DFT (r2SCAN) run on GaBP2 (P-4m2) (remark: doubtful: the cell and its end members may not have kept one structure) finished: energy relative to the composition-weighted average of GaP and BP in their F-43m forms = 242.6 meV per atom